{"formula": "Au₃Zn", "sg": "Cmce", "xc": "DFT-r2SCAN", "average net Bader charge per Au atom [e]": -0.23, "average net Bader charge per Zn atom [e]": 0.69}
{"formula": "CaRhTeO₆", "sg": "P3̄1c", "xc": "DFT-HSE06", "calculated minimum direct band gap [eV]": 1.85}
{"formula": "Y₂Zn₁₂Al₅", "sg": "R3̄m", "xc": "DFT-r2SCAN", "main component Vzz of the EFG tensor at Y [×10²¹ V/m²]": 0.54, "electric field gradient asymmetry η at the yttrium nucleus": 0.00}
{"formula": "Li₂C₂O₄", "sg": "P2₁/c", "xc": "DFT-r2SCAN", "elastic stiffness constant C44 [GPa]": 14.9, "elastic stiffness constant C55 [GPa]": 27.9, "elastic stiffness constant C66 [GPa]": 33.7, "elastic stiffness constant C15 [GPa]": 3.3, "elastic stiffness constant C25 [GPa]": -0.1, "elastic stiffness constant C35 [GPa]": 37.2}
{"formula": "CaHf4Se8", "sg": "R-3m", "xc": "r2SCAN+rVV10", "absorptive part of the interband relative permittivity at 0.5 eV": 5.8, "absorptive part of the interband relative permittivity at 0.75 eV": 0.87, "absorptive part of the interband relative permittivity at 1 eV": 0.27, "absorptive part of the interband relative permittivity at 1.25 eV": 0.10, "absorptive part of the interband relative permittivity at 1.5 eV": 0.04, "absorptive part of the interband relative permittivity at 2 eV": 0.71}
{"formula": "Au₈Al₂Si", "sg": "Immm", "xc": "DFT-r2SCAN", "5d orbital population per Au atom (occupied states)": 9.7, "mean energy of the filled gold 5d states measured from the Fermi level [eV]": -5.15, "3p orbital population per Al atom (occupied states)": 2.6, "mean energy of the filled aluminum 3p states measured from the Fermi level [eV]": -4.32, "3p orbital population per Si atom (occupied states)": 3.1, "mean energy of the filled silicon 3p states measured from the Fermi level [eV]": -4.85}
{"formula": "Zr₃PS₃", "sg": "I4₁32", "xc": "DFT-r2SCAN", "energy spacing of the two uppermost valence bands [eV]": 0.03}
{"formula": "YHf4Zn5", "sg": "P4/mmm", "xc": "DFT-r2SCAN", "cell volume per atom [Å3/atom]": 18.5}
{"formula": "CaLa₂TiO₆", "sg": "R3̄", "xc": "DFT-r2SCAN", "E_f [eV per atom]": -3.55}
{"formula": "Ca₃InH₂", "sg": "Cmcm", "xc": "DFT-r2SCAN", "density of states at the Fermi level [per eV per atom]": 0.38}
{"formula": "C₂₁H₁₅ClO₂S", "sg": "P1̄", "xc": "r2SCAN+rVV10", "2p orbital population per C atom (occupied states)": 2.8, "occupied C 2p band center relative to the valence band maximum [eV]": -5.08, "1s orbital population per H atom (occupied states)": 0.7, "occupied H 1s band center relative to the valence band maximum [eV]": -5.93, "2p orbital population per O atom (occupied states)": 4.4, "occupied O 2p band center relative to the valence band maximum [eV]": -4.40}
{"formula": "C₁₀H₁₇Cl₄N₃V", "sg": "P1̄", "xc": "r2SCAN+rVV10", "electron effective mass for density of states calculations [m_0]": 15, "CB effective density of states at 300 K [cm^-3]": 1.4e+21, "energy difference from the first conduction band to the next with the same spin [eV]": 0.38, "density of states effective mass of holes [m_0]": 19, "effective valence band density of states (300 K) [cm^-3]": 2.1e+21, "splitting between the top valence band and the next same-spin band [eV]": 0.93}